First-principles data

| formula | space group | system | functional | remark | theoretical band gap E_g [eV] |
|---|---|---|---|---|---|
| BaGaSbF(101) | #129 | 8.3 Å film | optB88-vdW | - | 0.41 |
| Pt2NiCuAl6 | #156 | - | DFT-LDA | - | 0.00 |
| RuPt2Al4 | #166 | - | PBEsol+DMFT | - | 0.00 |
| Zr2TaSnSe8 | #6 | freestanding sheet, 1 layer | r2SCAN+D3(BJ)-ATM | - | 0.00 |
| InBiS | #12 | freestanding sheet, 3 layers | MS-PBEl | - | 0.95 |
| ScPd4Au3(100) | #139 | 10.2 Å film | HISS | - | 0.00 |
| RaMg2S3 | #71 | - | HSE | - | 3.16 |
| V3Ru3Ga2 | #160 | - | GGA-PBEsol | - | 0.00 |
| BSi2As | I-42d | (110) surface, 3.6 Å film | HSE | - | 0.73 |
| Bi5SbS2Te7 | #8 | - | HISS | - | 1.08 |
| Ba2AuS2Cl | #12 | - | B3PW91 | doubtful: the cells may differ in a second way, such as a distortion that only some of them made, so their differences needn't come from the stated change | 3.85 |
| FePt4Pd | - | (101)-oriented film, about 11 Å thick, with Au for the outermost Pt | HSE12s | - | 0.00 |
| GaAlSe3 | #36 | - | rev-vdW-DF2 | - | 1.61 |
| MoGaO4(110) | #109 | 4.6 Å film | HSE03 | - | 0.97 |
| RbK2H2F(100) | #139 | 7.9 Å film | GGA-PBEsol | - | 2.35 |
| CsVSe2(001) | #15 | 5.3 Å film | HSE | - | 1.63 |